Computed values

Q: What does HSE06 on r2SCAN geometries give for a hydroxyl's O at interstitial H (charge +1) in low-density amorphous structure of InGaZnO4 at 4.75 grams per cubic centimetre (remark: such values missed their lab check; a learned potential made the glass; some sites aren't minima in HSE06; some sites include a lasting rearrangement of the glass)?
A: The mean abs(C_Q) of ¹⁷O bonded to 2 In and 1 Ga (3 sites) is 5.21 MHz, the mean abs(C_Q) of ¹⁷O bonded to 2 In and 1 Zn (3 sites) is 6.14 MHz, the size of the quadrupole coupling C_Q of ¹⁷O (mean over the 3 sites where it's bonded to 3 In) is 5.29 MHz, the mean abs(C_Q) of ¹⁷O bonded to 1 In and 1 Ga (3 sites) is 6.66 MHz, the size of the quadrupole coupling C_Q of ¹⁷O (mean over the 3 sites where it's bonded to 1 In, 1 Ga and 1 Zn) is 5.94 MHz and the mean abs(C_Q) of ¹⁷O bonded to 1 In and 2 Zn (7 sites) is 5.19 MHz.